First-principles data

Crystal  Symmetry  System  Functional  Remark  Result
monoclinic zirconia  P2_1/c  vacancy on the oxygen sublattice neighboring a lanthanum substitutional on zirconium (VO–LaZr), charge -1, on the O site with 3 Zr at 2.05 to 2.16 Å, atom: O with 2 Zr at 1.99 to 2.10 Å and 1 La at 2.25 Å, 2.3 Å from the defect  DFT-r2SCAN  the vacancy's electrons may be shared out unevenly  Bader charge of O (ground state) -1.29 e; change in the Bader charge of O (from the perfect crystal) 0.01 e
amorphous HfO2 with a surface OH density of 6.7 nm⁻²  -  surface O atom (bonded to 3 Hf, and to B of the adsorbate; 3.6 Å below the adsorbate-free surface's top heavy atom) beside intact adsorbed BH3, coverage 0.84 per nm²  r²SCAN on r²SCAN+rVV10 geometries  one small patch, and a learned potential made the glass  Bader charge of O (ground state) -1.46 e; Bader charge of O (with the core hole, counting its charge) -0.87 e